DFT results

At the hybrid DFT (HSE06) level, the (010) facet of Sn<sub>2</sub>Ge<sub>3</sub>S<sub>2</sub>Se<sub>3</sub> in Cm (film 5.9 angstroms in thickness) shows an electron affinity χ of 3.92 eV.
According to WC, the (010) facet of InGaAlP<sub>3</sub> in Cc (film 17.8 angstroms in thickness) has an electron affinity χ of 3.98 eV.
At the HISS level, the (010) surface of HgZn4SeTe4 in Cm (8.6 Å film) shows an electron affinity χ of 3.39 eV.
At the DFT (LDA) level, a sheet of CdHgAsBr in Pmma (1 layer) shows an electron affinity χ of 4.37 eV.
According to HISS, the (010) facet of ordered K<sub>0.4</sub>Li<sub>0.6</sub>Br in C2/m (film 4.2 angstroms in thickness) has an electron affinity χ of 1.74 eV.
According to HISS, the (11-20) facet of BaCdOS in P6<sub>3</sub>mc (film 10.4 angstroms in thickness) has an electron affinity χ of 1.96 eV.
According to GAM, the (110) facet of Pb<sub>3</sub>Sn<sub>2</sub>S<sub>3</sub>Se<sub>2</sub> in I4mm (film 11.8 angstroms in thickness) has an electron affinity χ of 2.87 eV.
At the hybrid DFT (HSE06) level, the (100) surface of LiAgMoO4 in I-4 (12.6 Å film) shows an electron affinity χ of 3.68 eV.
According to hybrid DFT (HSE06), the (11-20) facet of InGa<sub>4</sub>AsSb<sub>4</sub> in R3m (film 6.5 angstroms in thickness) has an electron affinity χ of 4.41 eV.
According to optB88-vdW, a sheet of NaH3O2 in Pbca (2 layers) has an electron affinity χ of 1.24 eV.
At the DFT-PBEsol level, the (100) facet of MgZn<sub>2</sub>S<sub>2</sub>Te in Imm2 (film 8.0 angstroms in thickness) shows an electron affinity χ of 3.54 eV.
At the HISS level, the (010) facet of CuCdAlS<sub>3</sub> in Cm (film 3.8 angstroms in thickness) shows an electron affinity χ of 3.10 eV.
According to DFT (LDA), the (11-20) facet of ZnSiO<sub>3</sub> ilmenite (film 4.8 angstroms in thickness) has an electron affinity χ of 4.46 eV.
At the HISS level, the (010) facet of Mg<sub>2</sub>MnGaN<sub>4</sub> in Pmn2<sub>1</sub> (film 11.4 angstroms in thickness) shows an electron affinity χ of 2.88 eV.
At the DFT (r2SCAN) level, a neutral S-on-Te antisite in a sheet of Bi<sub>2</sub>STeI<sub>2</sub> (calculated in a cell of 36 atoms) (remark: doubtful) shows an electron affinity χ of 4.67 eV.
According to r2SCAN+D3(BJ)-ATM, the (100) facet of SrTcO<sub>3</sub> in C2/m (film 6.1 angstroms in thickness) has an electron affinity χ of 2.47 eV.
At the hybrid DFT (HSE06) level, a two-dimensional crystal of ordered SnS<sub>1.5</sub>Te<sub>0.5</sub> (remark: doubtful) shows an electron affinity χ of 5.53 eV.
At the DFT (LDA) level, a two-dimensional crystal of Ga<sub>2</sub>S<sub>3</sub> in Cmc2<sub>1</sub> (1-layer) shows an electron affinity χ of 4.79 eV.
According to HSEsol, the (100) facet of ZnTe in Pmmn (film 8.6 angstroms in thickness) has an electron affinity χ of 3.36 eV. Measurements on ZnTe (F-43m) find an electron affinity of 3.5 eV (300 K).
At the hybrid DFT (HSE06) level, the (010) facet of Sc<sub>2</sub>Se<sub>3</sub> in Fddd (film 5.4 angstroms in thickness) shows an electron affinity χ of 3.77 eV.
According to DFT-PBEsol, the (100) facet of MgSnFeF<sub>6</sub> in C2 (film 5.3 angstroms in thickness) has an electron affinity χ of 3.67 eV.
According to HSE06+D3(BJ), a two-dimensional crystal of ordered InSe<sub>0.5</sub>S<sub>0.5</sub> in Imm2 (1-layer) has an electron affinity χ of 4.12 eV.
At the HSE12s level, the (11-20) facet of LaNiO<sub>6</sub>I in P312 (film 10.4 angstroms in thickness) shows an electron affinity χ of 5.34 eV.
At the r2SCAN+D3(BJ) level, the (100) facet of Be<sub>2</sub>Y<sub>2</sub>SiO<sub>7</sub> in P-42<sub>1</sub>m (film 10.9 angstroms in thickness) shows an electron affinity χ of 1.20 eV.